V8GaC4 in C2/m, No. 12, neutral vacancy on the Ga sublattice (v_Ga)
functional: LDA
M_tot(with vacancy) − M_tot(pristine): 0.00 μ_B